Computed values

iridium oxide (IrO₂) in Pa3̄, neutral O vacancy defect, in the oxygen-rich limit by r2SCAN → ΔEf 4.06 eV
LiScGeO₄ in P4₁22, neutral O vacancy defect, in the oxygen-rich limit by r2SCAN → ΔEf 4.30 eV
Li₆MgHf₂Zr₂N₈ in R3̄m, neutral N vacancy defect, in the nitrogen-rich limit by r2SCAN → ΔEf 4.33 eV
Sc₄Te₄Se in C2/m, neutral Se vacancy defect, in the selenium-rich limit by r2SCAN+rVV10 → ΔEf 4.85 eV